Computed values

- Ba3 Ge1 Mg1 N4 (Pnna, no. 52): strained cells' stresses (r2SCAN) longitudinal modulus, as AMSET was given it 114 GPa
- copper gold tantalum selenide CuAu$_{2}$TaSe$_{4}$ (P$\bar{4}$2m, no. 111): DFT-PBE net magnetic moment 0.00 μB per atom
- K2PdTe2 (Immm): DD-RSH-CAM with spin-orbit coupling calculated excess of the least direct gap over the band gap by DD-RSH-CAM 0.72 eV
- D023 MgAg$_{3}$: DFT-r2SCAN formation energy -0.13 eV per atom
- palladium platinum phosphide PdPtP$_{4}$ (P2$_{1}$/c, no. 14): DFT-r2SCAN formation energy -0.61 eV per atom
- Y$_{4}$PtAg$_{3}$ intermetallic (Im$\bar{3}$m, no. 229), wavelength: 633, thickness: 10: DFT-PBEsol chroma C* 18, share of sunlight that a flat surface absorbs 40 %, share of daylight that a film 10 nm thick passes 49 %, width of the hyperbolic range of photon energy 0.00 eV
- lithium bismuth oxide Li$_{4}$Bi$_{2}$O$_{5}$ (Cmcm, no. 63): r2SCAN, averaged at 300 K mean hole mass 5.99 mₑ
- MgIr$_{2}$Al intermetallic (Fm$\bar{3}$m, no. 225), element: Ir: PBEsol, harmonic lowest optical phonon at Γ (negative if imaginary) by PBEsol 150 cm⁻¹, highest phonon at Γ without the LO shift by PBEsol 367 cm⁻¹, lowest phonon among the waves that double the cell (negative if imaginary) by PBEsol 97 cm⁻¹, most imaginary phonon (negative, or 0 if there is none) by PBEsol 0 cm⁻¹, top of the phonon spectrum by PBEsol 397 cm⁻¹, mean phonon frequency by PBEsol 225 cm⁻¹
- Cs1 H1 O1 (Cmc2$_{1}$, no. 36): DFT-HSE06 calculated least direct gap 5.62 eV
- potassium cadmium telluride K$_{6}$CdTe$_{4}$ (P6$_{3}$mc, no. 186): DFT-r2SCAN electronic permittivity 3.95
- Ba1 Hg1 S1 Te1 (Cmc2$_{1}$, no. 36): G0W0 from r2SCAN (with r2SCAN's spin-orbit coupling added) calculated least direct gap by G0W0 with spin-orbit coupling 1.57 eV, calculated excess of the least direct gap over the band gap by G0W0 with spin-orbit coupling 0.00 eV
- Li$_{2}$PtZn intermetallic (F$\bar{4}$3m, no. 216): DFT-PBEsol density 8.51 g/cm³, states at Fermi level 0.27 per eV per atom
- Br2 Cl4 Cs2 Hg1 Tl1 (I4/mmm, no. 139): r2SCAN+rVV10 volume 32.5 Å³ per atom
- AlAsO4 (I41md): DFT-PBE electron mass in the lightest direction 0.29 mₑ, electron mass in the heaviest direction 0.31 mₑ, density-of-states mass of the electrons 0.29 mₑ, electrons' distance to the next band at their edge 2.74 eV, electrons' least distance to the next band, among the states near their edge 2.66 eV, hole mass in the lightest direction 1.27 mₑ
- chalcopyrite AgInS$_{2}$: DFT-HSE06 formation energy -0.56 eV per atom
- O4 Sb2 Zn1 (I222, no. 23): DFT-HSE06 calculated least direct gap 3.47 eV